At the DFT (r2SCAN) level, Ru replacing Si at a (011) twin boundary in NiSi (MnP-type) (solute coverage of 3.01 nm⁻²) (remark: the solute changed the boundary's structure) shows a shortest Ru–Si interatomic distance of 2.41 Å, a shortest Ru–Ni interatomic distance of 2.50 Å, a net Bader charge of the Ru solute atom of -0.36 e and an extra boundary-normal displacement of the grains compared with the clean boundary (positive = expansion) of 0.10 Å.